First-principles data

compound  space group  system  theory  remark  work function [eV]
ZnTi2N  -  (10-10)-oriented slab, film thickness ~13 Å  HSE06  -  3.91
InZr2  P6_3/mmc, #194  (10-10) face, 8.7 Å thick layer  r2SCAN  -  3.83
LaSc2Al2  P4/mbm  (100) surface, 8.5 Å film  PBEsol  -  3.96
Ti3PN  Cmcm, #63  (1 1 0) face, 6.0 Å thick layer  LDA  -  3.48
Ni5Pt3  P4/mmm, #123  (1 1 0) face, 3.8 Å thick layer  HSE06  -  5.05
NbTaTi3  -  (110)-oriented slab, ~10 Å thick, indexed on the ordered crystal's axes, outermost Nb replaced by Hf  BEEF-vdW  -  3.66
GaMnB  Cmmm, #65  (1 1 0) face, 8.3 Å thick layer  r2SCAN  -  4.50
W4VSi3  I4/mcm, #140  (1 0 1) face, 10.7 Å thick layer  HSE06  -  4.50
Y3MgN  -  (10-10)-oriented slab, approximately 8 Å thick, {211} in cubic notation, with lutetium replacing the outermost yttrium  vdW-DF-cx  -  2.26
Y4CSn2  I4/mmm, #139  (1 0 0) face, 9.5 Å thick layer  HSE06  -  3.20
ReWS2Se2  Cm, #8  free-standing 2D crystal, 1 layer thick  r2SCAN+rVV10  doubtful  4.32
ZnAuMg2Ba  I4mm, #107  (1 0 0) face, 9.0 Å thick layer  r2SCAN  -  3.11
BiZrHfSb  P-3m1, #164  (11-20) face, 8.2 Å thick layer  PBEsol  -  4.43
Bi3AsSe2  C2/c, #15  (0 1 0) face, 13.8 Å thick layer  r2SCAN  -  3.47
RhCrTi2  P4/mmm, #123  (1 1 0) face, 4.2 Å thick layer  r2SCAN+rVV10  -  4.18
Cu4Pt  I4/mmm, #139  (1 0 1) face, 10.8 Å thick layer  r2SCAN  -  4.74